{"compound": "an extra Sn atom in amorphous HfO2", "system": "charge +4, Fermi level at mid-gap, mean over cells' lowest sites", "method": "DD-PBE0 on r2SCAN geometries", "remark": "not checked against measurements; a learned potential made the glass", "incorporation energy relative to an isolated Sn atom [eV]": -1.50}